MACE-MPA-0 (machine-learned potential) gives Sb at the Te position (Sb_Te) in zinc-blende cadmium telluride (site fraction 1/16) a substitutional energy of 1.04 eV.
LAK gives a (11-20)-oriented surface of Al2NP (P3m1, trigonal) (slab thickness = 6.9 Å) an ionization potential of 5.60 eV.
GGA-PBEsol gives ZrGe2Si3N8 (Pm, monoclinic) an average volume per atom of 12.1 Å^3/atom.
GGA-PBEsol predicts that a (001)-oriented surface of cubic niobium carbide (slab thickness = 11.1 Å) has a density of electronic states g(E) within roughly 0.2 eV on either side of the Fermi level of 0.360 states/eV per atom.
revTPSS predicts that NbSi2C3 (I-4m2, tetragonal) (remark: doubtful) has a density of electronic states g(E) within roughly 0.4 eV on either side of the Fermi level of 0.370 states/eV per atom.
LDA gives a two-dimensional structure of ZrSeTe (P3m1, trigonal) (N = 2 layers) (remark: doubtful) a vacuum work function of 5.25 eV.
PBE+D3(BJ) predicts that Zn at the Hg position (Zn_Hg) (site 2 of 2) in a sheet of Hg6Si2O7 (8.33% Zn doping) has a calculated largest spacing between adjacent energy levels near the Fermi level of 1.850 eV and a calculated energy gap between occupied and unoccupied states of 1.850 eV.
HSE predicts that a (11-20)-oriented surface of SrCdSnH2 (P3m1, trigonal) (slab thickness = 7.1 Å) has a calculated band gap Eg of 1.08 eV.